Calculated properties

Task: estimate the rev-vdW-DF2 result for Ir(C2H4)2Cp adsorbed on Ir(111).
Answer: d(C_ads–Ir_surf), shortest 2.12 angstrom, d_max(Ir-C) within the adsorbate 2.33 angstrom, r_max(C–C), adsorbate-internal bonds 1.46 angstrom, Ir–H bond length in the adsorbate 1.82 angstrom and C–H bond length in the adsorbate 1.24 angstrom